First-principles data

Compound; Case; Method; Remark; Mean length of the bonds involved in the stretch [angstrom]
clean, 2×1-reconstructed (001) face of silicon; band of the symmetric Si-H stretch of SiH3 bonded to Si (one mode per cell) at the reacting site after the step SiH4(g) → SiH3* + H* (at the two atoms of one dimer (bare Si and bare Si)), computational cell 2.4 nm² in area; rev-vdW-DF2; the product may have lower forms; 1.498